Simulation summary

At the PBEsol+D3 level, the (010) LiSrAs surface [No. 62] (film 11.2 angstroms in thickness) shows a valence band maximum below the vacuum level of 2.73 eV.

At the MACE-MPA-0 (machine-learned potential) level, a Mo-on-Nb substitution (MoNb) in Nb$_{2}$WCo$_{9}$ [No. 123] (1 out of 8) shows a substitutional energy of 0.64 eV.